First-principles data

MgZn2O3(11-20) surface (space group P3m1), t_film = 4.9 Å; PBE+D3(BJ); EA: 3.75 eV